First-principles data

Calculations on MnAl5 (P-62m, #189) (+1.5% biaxial strain parallel to (0001), zero out-of-plane strain) with DFT-PBEsol yield a lowest optical phonon at the zone centre (negative if imaginary) of 164.0 cm⁻¹.
With DFT-PBEsol, we obtain for Ti3Zn2In (Cmmm) a lowest optical phonon at the zone centre (negative if imaginary) of 122.1 cm⁻¹.
Calculations on Zn3SnSeTe3 (P4/mmm) with PET-OMAD-S (machine-learned potential) yield a lowest optical phonon at the zone centre (negative if imaginary) of -101.0 cm⁻¹.
Calculations on ordered ZnS0.75Te0.25 (R3m, #160) (ε = -4.5% along [0001], all other strain components zero) with DFT-PBEsol yield a lowest optical phonon at the zone centre (negative if imaginary) of 34.30 cm⁻¹.
Calculations on ScNbCo4 (F-43m, #216) with PET-OMat-S (machine-learned potential) yield a lowest optical phonon at the zone centre (negative if imaginary) of 108.1 cm⁻¹.
With DFT-PBEsol, we obtain for Mg2Sc2Rh3 (R-3m, #166) a lowest optical phonon at the zone centre (negative if imaginary) of 98.04 cm⁻¹, a resistivity from phonons at 300 K (in the basal plane) of 13.24 μΩ cm, a resistivity from phonons at 300 K (along c) of 9.679 μΩ cm, an electron-phonon coupling constant λ of 0.161 and an electrons' mean free path at 300 K of 14.94 nm.
With PET-OMAD-S (machine-learned potential), we obtain for Sr3Ag2Mg2P4 (P-3m1, #164) ((10-10) plane strained biaxially by -2%) a lowest optical phonon at the zone centre (negative if imaginary) of 58.61 cm⁻¹.
With DFT-r2SCAN, we obtain for In2O3 (C2/m, #12) (using the Y2O3 cell parameters) a lowest optical phonon at the zone centre (negative if imaginary) of -52.38 cm⁻¹.
Calculations on Ag2CuPbTe4 (I-42m) with DFT-PBEsol yield a lowest optical phonon at the zone centre (negative if imaginary) of 37.24 cm⁻¹.
Calculations on Sn6STe5 (P-3m1, #164) (at p = 1 GPa) with PET-OMat-S (machine-learned potential) yield a lowest optical phonon at the zone centre (negative if imaginary) of -28.05 cm⁻¹.
With DFT-PBEsol, we obtain for BaCaIrAgN (Imma, #74) ((001) plane strained biaxially by +1%) a lowest optical phonon at the zone centre (negative if imaginary) of 16.28 cm⁻¹.
Calculations on Ti5Al (Cmmm, #65) with DFT-PBEsol yield a lowest optical phonon at the zone centre (negative if imaginary) of 162.6 cm⁻¹.
Calculations on W3B2 (P4/mbm, #127) with DFT-HSE06 yield a lowest optical phonon at the zone centre (negative if imaginary) of 100.1 cm⁻¹.
Calculations on NbMoCN (R3m, #160) with DFT-HSE06 yield a lowest optical phonon at the zone centre (negative if imaginary) of 168.4 cm⁻¹.
Calculations on LaInSiSn (Pmmm) with PET-OMAD-S (machine-learned potential) yield a lowest optical phonon at the zone centre (negative if imaginary) of -91.85 cm⁻¹.
Calculations on Ti3In5 (Pmmm, #47) with DFT-HSE06 yield a lowest optical phonon at the zone centre (negative if imaginary) of 79.42 cm⁻¹.
With SevenNet-l3i5 (machine-learned potential), we obtain for NaScCdCl6 (P3, #143) a lowest optical phonon at the zone centre (negative if imaginary) of 37.18 cm⁻¹.
With DFT-r2SCAN, we obtain for CsInW2O8 (P-3m1, #164) ((10-10) plane strained biaxially by -1%) a lowest optical phonon at the zone centre (negative if imaginary) of -40.95 cm⁻¹, a mean electronic relative permittivity of 2.719 and a long-wavelength refractive index (mean over directions) of 1.649.
Calculations on Pb2CdS3 (Immm, #71) with MACE-MPA-0 (machine-learned potential) yield a lowest optical phonon at the zone centre (negative if imaginary) of -56.28 cm⁻¹.
With PET-MAD-S 1.6 (machine-learned potential), we obtain for CaGeF4 (Amm2) a lowest optical phonon at the zone centre (negative if imaginary) of 103.2 cm⁻¹.
With DFT-PBEsol, we obtain for LaAg2Sn2 (I4/mmm, #139) a lowest optical phonon at the zone centre (negative if imaginary) of 15.16 cm⁻¹.
With DFT-PBEsol, we obtain for Zr4N (Cmmm, #65) a lowest optical phonon at the zone centre (negative if imaginary) of 34.47 cm⁻¹.
With DFT-r2SCAN, we obtain for 2H-SiC ((11-20) plane strained biaxially by +1.5%) a lowest optical phonon at the zone centre (negative if imaginary) of 270.1 cm⁻¹, a mean lattice thermal conductivity at 300 K of 371.9 W/(m K), a lattice thermal conductivity across the c axis at 300 K of 392.3 W/(m K), a lattice thermal conductivity along the c axis at 300 K of 330.9 W/(m K) and a mean lattice thermal conductivity at 300 K with a single isotope of each element of 415.4 W/(m K). Measurements on unstrained SiC (4H, P63mc) find a thermal conductivity of 345 W/(m K) (single crystal, along c, 300 K, semi-insulating). Measurements on unstrained SiC (6H, P63mc) find a thermal conductivity of 4.9 W/(cm K), or 490 W/(m K) (300 K). Measurements on unstrained SiC (hexagonal α, P63mc) find a thermal conductivity of 490 W/(m K) (single crystal, in the basal plane, 298 K).
With DFT-PBEsol, we obtain for CsLi2Sb (Fm-3m) a lowest optical phonon at the zone centre (negative if imaginary) of 67.91 cm⁻¹ and a birefringence (extraordinary less ordinary index) of 0.000.